HSE gives Al on Ga's site next to interstitial H in wurtzite GaN in P63mc a binding energy (energy cost of separating the pair) for Fermi energy at the valence band edge of 0.02 eV, a binding energy (energy cost of separating the pair) for Fermi energy at mid-gap of 0.02 eV, a binding energy (energy cost of separating the pair) for Fermi energy at the conduction band edge of 0.15 eV and a binding energy (energy cost of separating the pair) for neutral defects of 0.02 eV.
r²SCAN with HSE06 band edges predicts that H at an interstitial site in lutetium gallium sulfide Lu5GaS9 in P-1, no. 2 (optimal growth conditions for forming the defect) has a formation energy for EF in the middle of the band gap of 1.26 eV.